At the r2SCAN level, an In atom (bonded to 6 O; 2.69 Å from the defect) at an O vacancy holding one H (charge +1; as H on metal; the missing O was bonded to 4 In; nearest metals In at 2.2 Å, In at 2.3 Å, In at 2.5 Å, In at 2.7 Å and Zn at 2.9 Å) in amorphous In-Zn mixed oxide with a molar In-to-Zn ratio of 5:1 (remark: such values missed their lab check, which had only other elements; a learned potential made the glass; the sign means little, as η is near 1) shows a quadrupole coupling C_Q of ¹¹⁵In of 120 MHz and a field-gradient asymmetry η of 0.97.
According to r2SCAN molecular dynamics, the recoil ejection of F from the surface of Si(100)-(2×1) surface with all dimers doubly occupied by F (one per dimer atom) (PKA: outermost F with 1 F–Si bond to the surface, E_PKA = 6.914 eV, direction: outward normal, cell: 1.18 nm², temperature: 0 K, one trajectory) has a force pulling the F back (at 6.73 fs) of 4.15 eV/Å, a force pulling the F back (at 14.89 fs) of 3.22 eV/Å, a force pulling the F back (at 25.39 fs) of 1.98 eV/Å, a force pulling the F back (at 36.52 fs) of 1.15 eV/Å, a force pulling the F back (at 52.98 fs) of 0.49 eV/Å and a force pulling the F back (at 72.05 fs) of 0.20 eV/Å.
According to scalar-relativistic LDA, an isolated pair of neutral Pd atoms (lowest electronic state found, relative to the separate atoms) (remark: not checked against measurements) has an interaction energy (0.8 Å apart) of 566.1 eV, an interaction energy (0.9 Å apart) of 338.2 eV, an interaction energy (1 Å apart) of 209.8 eV, an interaction energy (1.1 Å apart) of 133.6 eV, an interaction energy (1.2 Å apart) of 85.05 eV and an interaction energy (1.3 Å apart) of 53.62 eV.
At the ωB97M-V/C-PCM//B3LYP-D4 level, the reaction of HF with GeHF(GeH3)2 in water to give GeF2(GeH3)2 and H2 (undissociated species, c = 1 mol/L, pure H2O as implicit solvent only) (remark: checked against only a few measurements) shows a Gibbs energy of reaction at 25 °C of -44.7 kJ/mol.